First-principles data

compound  space group  theory  remark  heat of formation [eV atom⁻¹]
hexagonal AlIrY  P-62m  PET-OMat-S (machine-learned potential)  -  -0.93
orthorhombic MgPbSn2Te4  Cmmm  r2SCAN  -  -0.49
TbCo4Au  F-43m  PET-OMat-S (machine-learned potential)  -  -0.14
YSi2  Cmcm  PBEsol  -  -0.58
Ga3Al3P4As2  P3m1  r2SCAN  -  -0.59
orthorhombic CoFe3Hf4  Pmmm  PET-OMat-S (machine-learned potential)  -  -0.35
Sr2MgAl3  Cm  GAM  doubtful: it includes the strain energy of another functional's geometry  0.36
tetragonal P4SSc5  I4/mmm  r2SCAN  -  -1.84